First-principles data

r²SCAN with semicore states predicts that an O atom (bonded to 1 In and 3 Zn at 1.88 to 2.17 Å) in low-density a-InGaZnO4 model with ρ = 5.24 g·cm⁻³ (quenched sample no. 1, free of defects) (remark: such values missed their lab check; a learned potential made the glass) has a ¹⁷O C_Q of 1.40 MHz.
PBEsol predicts that monoclinic (P21/c) ZrO2 with Y on 6.25% of the cation sites and compensating vacancies on 1.56% of the O sites (clamped to the polar phase's (001) plane at +2% biaxial strain, in its own lowest orientation, one quasi-random Zr30Y2O63 cell) (remark: not checked against measurements) has an energy difference from the polar Pca2_1 film, E − E_film(Pca2_1) of -74.2 meV per formula unit.
HSE06 ΔSCF on r²SCAN geometries predicts that an In atom (neighbours O at 2.06, 2.10, 2.13 and 2.17 Å; H at 1.85 Å; nearest metal Ga at 3.10 Å; 1.85 Å from the defect) at an O vacancy holding one H (charge +1; as H on metal; the missing O was bonded to 2 In and 1 Zn; nearest metals In at 1.9 Å, In at 2.2 Å, Zn at 3.0 Å, Ga at 3.2 Å and In at 3.7 Å) in amorphous indium gallium zinc oxide with an atomic ratio of In:Ga:Zn = 3:1:1 (remark: not checked against measurements; a learned potential made the glass; includes a lasting rearrangement of the glass; without the cell's charged background, about 0.2 eV higher per unit of positive charge) has an In 3d core-level binding energy shift relative to the In average in the defect-free film of -0.17 eV.
r²SCAN+rVV10 gives wurtzite GaN with 33.3% Y on the cation sublattice ((0001) film, +2% biaxial strain, one Ga32Y16N48 SQS) (remark: not checked against measurements) an open-circuit longitudinal sound velocity along the c axis of 6.50 km s⁻¹.
DD-RSH-CAM predicts that the Cr_i defect in tetragonal PbTiO3 (remark: a lower state may be missing; this method missed its lab check on levels) has a spectral width of the emission at T = 300 K (e⁻ capture, initial q = +3) of 0.51 eV.
scalar-relativistic r²SCAN predicts that a two-atom system of uncharged Ca and Nb in free space (lowest electronic state found, relative to the separated-atom limit) (remark: not checked against measurements) has an interaction energy at a separation of 2 Å of 0.922 eV, an interaction energy at a separation of 2.2 Å of -0.331 eV and an interaction energy at a separation of 2.4 Å of -0.982 eV.
ωB97M-V/SMD//B3LYP-D4 predicts that the aqueous reaction Si(OH)2(CH3)(OSiH3) + HF → SiF(OH)2(CH3) + SiH3(OH) (undissociated molecules at 1 mol/L in pure water, no explicit solvent) (remark: checked against only a few measurements; the continuum hydrates HF too weakly) has a change in Gibbs energy on reaction at 25 °C of -34.7 kJ mol⁻¹ and a reaction energy (electronic, no ZPE or thermal corrections) of -27.6 kJ mol⁻¹.
optB88-vdW//rev-vdW-DF2 predicts that CH3C(CH)O(a) → CH3C(C)O(a) + H(a) on the Ru(10-15) facet (remark: the same calculation in rev-vdW-DF2 missed its lab check) has an activation barrier relative to the adsorbed reactant of 0.14 eV.
DLPNO-CCSD(T)/CBS//B3LYP-D4 plus ωB97M-V/SMD solvation predicts that the aqueous cleavage of the Si-O bond of SiH2(OH)-OSiH3 (a cluster model of hydrogen silsesquioxane) by HF (3 further explicit waters, etchant at 1 mol/L, associative path) (remark: this method missed its lab check) has a Gibbs free energy barrier at 25 °C (largest rise from the reactants or any preceding minimum) of 60.1 kJ mol⁻¹ and a base-10 logarithm of the per-bond Eyring rate in s⁻¹ at 25 °C and an etchant concentration of 1 mol L⁻¹ of 2.3.
r²SCAN on HSE06 geometries predicts that the Nb_i defect in Si-I (charge +1, spin 1, about C3v symmetry, nucleus: Nb with 10 Si at 2.44 to 2.81 Å, part of the defect and with the most spin) (remark: not checked against measurements; sensitive to the k-mesh) has a C_Q(⁹³Nb) of 20.3 MHz.
r²SCAN+rVV10//rev-vdW-DF2 predicts that the reaction Ti(N(CH3)2)* → Ti(CH3NCH2)* + H* on Si/Ti-terminated Ti5Si3(0001) (remark: this method puts whole depositions too far uphill; run without spin, with rev-vdW-DF2's change with spin added; the program warned about an electronic state) has a reaction energy relative to isolated adsorbed species, without coadsorbate interactions of -1.66 eV.
ωB97M-V/SMD//B3LYP-D4 gives the third transition state in the aqueous cleavage of the Si-Si bond of Si(GeH3)(SiH3)(OH)-SiH3 (a cluster model of SiGe) by OH⁻ (3 further explicit waters, etchant at 1 mol/L, associative path; at this point: H transfer) a central Si atomic charge (IAO) of 1.10 e and a net atomic charge of the leaving Si from IAO population analysis of -0.05 e.
r²SCAN+rVV10//rev-vdW-DF2 predicts that Sc(C2H4)Cl2 adsorbed on Al/Sc-terminated Al3Sc(111) (remark: the same calculation in rev-vdW-DF2 missed its lab check) has a formation energy referenced to solid Sc and gas-phase CH4, HCl and H2 of -3.54 eV.
HSE06 ΔSCF on r²SCAN geometries gives B on Si's site next to Ge on Si's site in alpha-quartz SiO2 in P3221 (charge -1, atom: B with 4 O at 1.47 to 1.49 Å, part of the defect) (remark: such values missed their lab check, which had only other elements) a B 1s core-level shift with respect to B_Si in the -1 charge state of -0.06 eV.
PBEsol gives the band of the Al-O stretch of OH bonded to two Al (mixed with the motion of the slab's own bonds; 3 modes per cell) at the reacting site after the step O-H* + HfI4 → O-HfI3* + HI on hydroxylated α-Al2O3(0001), with 15.3 bridging OH per nm² (1.4 nm² cell) (remark: not checked against measurements; the product may have lower forms; less sure, as it couples to atoms that were held) an IR intensity per cell with the field normal to the surface of 21 km/mol.
HSE06 on r²SCAN geometries predicts that Si3Ge (space group P-4m2) in which Te replaces 2.08% of the Si atoms (7.5×10²⁰ cm⁻³) (ordered alloy, periodic array of neutral dopants, site beside 2 Si and 2 Ge, at the undoped r2SCAN lattice, site symmetry mm2, no spin-orbit coupling) (remark: this method missed its lab check; another form is close in energy, and other methods may prefer it; the sampled k-points may miss some valleys) has a m*_opt (undoped host + jellium, same electron concentration) of 0.434 m_0 and an unscreened ħω_p (undoped host, same electron count, jellium background) of 2.19 eV.
DD-PBE0 on HSE06 geometries predicts that the H_i-P_C associate in 4H-SiC (4H polytype, charge +1, spin 1/2, on the hexagonal site of C, about Cs symmetry, nucleus: P with 1 H at 1.72 Å and 4 Si at 2.15 to 2.18 Å, part of the defect, 1.72 Å from the atom with the most spin) (remark: this charge is never the stable one) has an atomic spin population (Voronoi partitioning) of 0.106 electrons.
harmonic transition-state theory on optB88-vdW//rev-vdW-DF2 gives CH3N(CH)CH3(a) → CH3N(C)CH3(a) + H(a) on RhAl(110)-Al/Rh (remark: the same calculation in rev-vdW-DF2 missed its lab check on barriers) a log10 k_fwd (s⁻¹) at 200 °C of 8.1, a log10 k_fwd (s⁻¹) at 300 °C of 8.9, a log10 k_fwd (s⁻¹) at 400 °C of 9.5 and a log10 of the reverse rate coefficient in s⁻¹ per surface site at 300 °C, for unit coverages of the reacting species of 4.7.
LDA gives 6.25% Ce-substituted polar orthorhombic HfO2 (Pca21) with layer-by-layer dopant filling of adjacent cation planes normal to b (relaxed lattice, Hf30Ce2O64 simulation cell) a unit-cell parameter a of 5.202 Å, a b-axis length of 5.006 Å and a c-axis lattice parameter of 5.024 Å.
ωB97M-V/SMD//B3LYP-D4 predicts that the aqueous cleavage of the Si-O bond of Si(OSi(OH)3)2(OH)-OSi(OH)3 (a cluster model of SiO2) by acid hydrolysis with H3O⁺ (3 further explicit waters, etchant at 1 mol/L, associative path) (remark: this method missed its lab check; the change with temperature is unreliable; probably too high, as the hydronium must stay beside the bond) has a Gibbs free energy barrier at 80 °C (largest rise from the reactants or any preceding minimum) of 106.0 kJ mol⁻¹, a base-10 logarithm of the per-bond Eyring rate in s⁻¹ at 80 °C and an etchant concentration of 1 mol L⁻¹ of -2.8, a Gibbs free energy barrier at 160 °C (largest rise from the reactants or any preceding minimum) of 125.0 kJ mol⁻¹ and a base-10 logarithm of the per-bond Eyring rate in s⁻¹ at 160 °C and an etchant concentration of 1 mol L⁻¹ of -2.1.
r²SCAN+rVV10 gives the Al(111)/wz-Al0.67Sc0.33N(0001)/Al(111) heterostructure under short-circuit conditions (8 cation planes thick, ordered alloy with zigzag chains of the rarer cation, fcc Al strained to fit the film, abrupt single-domain model, with 1 N added for each outermost cation at its top interface, polarized toward the top interface, planes counted from the interface that the polarization points away from) (remark: not checked against measurements; an electrode reconstructed) a cation ⟨q_Bader⟩ in cation layer 1 of 2.22 e, a cation ⟨q_Bader⟩ in cation layer 2 of 2.23 e, a cation ⟨q_Bader⟩ in cation layer 3 of 2.22 e, a cation ⟨q_Bader⟩ in cation layer 4 of 2.23 e, a cation ⟨q_Bader⟩ in cation layer 5 of 2.23 e and a cation ⟨q_Bader⟩ in cation layer 6 of 2.23 e.
RPBE-D3//r²SCAN+rVV10 predicts that octafluorocyclobutane adsorbed on bare bixbyite In2O3(111) (adsorbed without dissociation, 0.56/nm²) (remark: not checked against measurements) has an E_ad (negative values indicate attraction to the surface) of -0.26 eV.
RPBE on r²SCAN geometries gives Cu interstitial in a-Cu50Ta50 (initially placed in the largest voids and relaxed, averaged over sites) (remark: the same calculation in r2SCAN missed its lab check; a learned potential made the glass; single hops understate the barrier to diffusion) a lowest barrier for a single hop of 0.81 eV.
scalar-relativistic Hartree-Fock predicts that a two-atom system of uncharged B and Lu in free space (most stable electronic state found within the spin-unrestricted approach) (remark: unlike r2SCAN's) has a twice the total spin projection (2S_z) at 0.25 Å of 4, a twice the total spin projection (2S_z) at 1.5 Å of 2, a twice the total spin projection (2S_z) at 1.6 Å of 4 and a twice the total spin projection (2S_z) at 2 Å of 4.
B2GP-PLYP-D3(BJ)//ωB97X-D3(BJ) gives the gas-phase ion-pair formation e⁻ + YCp3 → YCp2⁺ + Cp⁻ + e⁻ (remark: not checked against measurements) a thermochemical threshold E_th(0 K) of 7.13 eV.
HSE06 gives N on O's site in amorphous In-Ga-Zn oxide (In:Ga:Zn = 10:1:1) (at an O site originally bonded to Ga at 1.87 Å, In at 2.19 Å, In at 2.31 Å) (remark: a learned potential made the glass; not checked against measurements, and a related check on crystals missed; a single hole may be bound too weakly; one site in one model) an E_CBM - E(+/0) of 0.70 eV, an E_CBM - E(0/-) of 0.05 eV, an E(+/0) - E_VBM of 1.38 eV and an E(0/-) - E_VBM of 2.03 eV.
rev-vdW-DF2 predicts that adsorbed SiF on the (110) surface of molybdenum (surface cell area 1.12 nm²) (remark: at best metastable in rev-vdW-DF2) has a WF at 14.3 per nm² of 6.60 eV and a q_Bader per adsorbate (average, 14.3 nm⁻²) of -0.10 e.
r²SCAN-D4//ωB97X-D3(BJ) predicts that gaseous IrI (name: iridium monoiodide) (remark: not checked against measurements) has a vertical ionisation energy (VIE) of 8.39 eV.
r²SCAN+rVV10 predicts that pyridine adsorbed on fluorinated rutile SnO2(110), with 4.7 terminal F and 4.7 bridging F per nm² (coverage 0.78 per nm², intact) has a shortest interfacial N-Sn bond, adsorbate N to substrate Sn of 2.28 Å.
ωB97M-V//PBE0-D3(BJ) predicts that the gas-phase reaction Cd(OiPr)2 → Cd(OH)(OiPr) + propene (remark: not checked against measurements) has an enthalpy of activation at 298 K (one step) of 249.7 kJ mol⁻¹, a Δ‡G (one step, 298 K, 1 bar) of 245 kJ mol⁻¹, a Δ‡G (one step, 500 K, 1 bar) of 242 kJ mol⁻¹ and a Δ‡G (one step, 700 K, 1 bar) of 239 kJ mol⁻¹.
HSE06 predicts that hexagonal intermetallic LaMgGa in P-62m (r²SCAN geometry) (remark: its Fermi surface is small, so slight doping could change this greatly) has a v_F (Fermi-surface average) of 3.62 ×10⁵ m/s.
r²SCAN+rVV10 predicts that ZrO2 with the monoclinic P21/c structure, Al acceptors on 6.25% of the cation sublattice, O-site vacancies (1.56%) providing charge compensation (in-plane lattice fixed to the polar phase's (001) plane at -1% biaxial strain, most stable orientation of this phase, one Zr30Al2O63 special quasirandom structure) has an effective coordination number (ECN) of Al of 5.2, an average first-shell bond length of Al of 1.918 Å, an effective coordination number (ECN) of Zr of 6.5, an average first-shell bond length of Zr of 2.125 Å, an effective coordination number (ECN) of O of 3.3 and an average first-shell bond length of O of 2.111 Å.